Simulation summary

formula, system, method, remark, peak absorption cross section at the oxygen K edge (1st peak out of 3) [Mb], cross section at the 2nd of 3 maxima in the O K-edge NEXAFS [Mb], O K-edge XANES intensity at the top of peak 3 of 3 (as a cross section) [Mb]
low-density a-InGaZnO4 (ρ = 5.53 g/cm³), "O atom (neighbours Ga at 1.87 Å (which has 5 O), Ga at 1.90 Å (5 O), Zn at 1.93 Å (4 O)), pristine, quenched model 7, 1 eV broadening, energies calibrated against the measured ZnO peak", r2SCAN with half a core hole, not checked against measurements; a learned potential made the glass, 1.24, 1.00, 0.57
amorphous In-Ga-O with In:Ga = 1:1, "O atom (neighbours In at 2.08 Å (which has 5 O), In at 2.10 Å (6 O), In at 2.13 Å (5 O); 2.38 Å from the defect) at an O vacancy (charge +2; the missing O was bonded to 3 In and 1 Ga; nearest metals In at 2.1 Å, Ga at 2.2 Å, In at 2.3 Å, In at 2.6 Å and Ga at 3.4 Å), broadened by 1 eV, energy scale aligned to the experimental peak of ZnO", r2SCAN with a full core hole, not checked against measurements; a learned potential made the glass, 1.16, 0.54, 0.67
amorphous In-Ga-O with In:Ga = 1:2, "O atom (neighbours Ga at 1.83 Å (which has 4 O), Ga at 1.93 Å (4 O), Ga at 1.94 Å (5 O)), pristine, quenched model 6, 1 eV broadening, energies calibrated against the measured ZnO peak", LAK with a full core hole on r2SCAN geometries, not checked against measurements; a learned potential made the glass, 1.24, 0.91, 0.32
amorphous Ga-Zn oxide (Ga:Zn = 1:1), "O atom (neighbours Zn at 1.98 Å (which has 4 O), Zn at 1.98 Å (4 O), Zn at 2.01 Å (4 O), Zn at 2.03 Å (4 O); 2.69 Å from the defect) at an O vacancy (charge +2; the missing O was bonded to 1 Ga and 2 Zn; nearest metals Zn at 1.9 Å, Ga at 2.4 Å, Zn at 2.4 Å, Ga at 2.7 Å and Zn at 2.8 Å), 1 eV broadening, energy scale calibrated to ZnO's measured peak", r2SCAN with half a core hole, not checked against measurements; a learned potential made the glass, 1.27, 0.80, 0.61